Calculated properties

1. NbMnRh₆ [No. 123], neutral rhodium-on-manganese antisite, 32-atom supercell: DFT-PBEsol density of states within about 0.4 eV of the Fermi level 0.974 states/eV per atom, spin polarisation near the Fermi level 15.36 %, net spin moment of the cell 9.883 μB, largest spin moment on one atom 3.303 μB
2. CoAg [No. 164], iron substituting for cobalt (3-fold site), doped with 6.25% iron: DFT (r2SCAN) density of states within about 0.4 eV of the Fermi level 0.618 states/eV per atom, largest spin moment on one atom 3.116 μB
3. W₅Al₂C₃ [No. 166]: hybrid DFT (HSE06) (remark: doubtful: the cell's symmetry or starting geometry may have kept it from a lower structure) density of states within about 0.4 eV of the Fermi level 0.518 states/eV per atom
4. La₂BiO₂ [No. 139]: hybrid DFT (HSE06) density of states within about 0.4 eV of the Fermi level 0.136 states/eV per atom
5. CoCu [P3m1], Ni substituting for Co (site 5 of 7), 4.76% Ni: DFT (r2SCAN) density of states within about 0.4 eV of the Fermi level 0.574 states/eV per atom, spin polarisation near the Fermi level -51.01 %, net spin moment of the cell 36.34 μB, largest spin moment on one atom 1.927 μB
6. HfTaV₂Ge₂ [No. 99]: v2-sregTM density of states within about 0.4 eV of the Fermi level 0.462 states/eV per atom
7. WPO₅ [No. 15], nitrogen substituting for oxygen (site 1 of 3), 1 out of 20: DFT (r2SCAN) density of states within about 0.4 eV of the Fermi level 0.370 states/eV per atom
8. TaV₂W₃ [No. 123]: r²SCAN-L density of states within about 0.4 eV of the Fermi level 0.851 states/eV per atom
9. HfTaVC₂ [No. 160], boron substituting for carbon (next to 3 Ta and 3 V), 1 out of 14: r²SCAN+SOC density of states within about 0.4 eV of the Fermi level 0.462 states/eV per atom
10. Ta₂Mo₃ [No. 166], neutral tantalum-site vacancy, 35-atom supercell: MS-PBEl density of states within about 0.4 eV of the Fermi level 0.634 states/eV per atom
11. Ti₂GaC [No. 160], aluminum substituting for gallium, doped with 25% aluminum: hybrid DFT (HSE06) density of states within about 0.4 eV of the Fermi level 0.261 states/eV per atom
12. delafossite PdCoO2 [R-3m]: WC density of states within about 0.4 eV of the Fermi level 0.308 states/eV per atom